Crystal, Case, Method, Spin population summed over all As atoms [electrons], Spin population summed over all Ga atoms [electrons], Spin population summed over all Pt atoms [electrons]
GaAs (gallium monoarsenide), "platinum interstitial (Pt_i), q = +1, S = 1/2, approximately C1 symmetry", DFT-HSE06, 0.71, 0.12, 0.17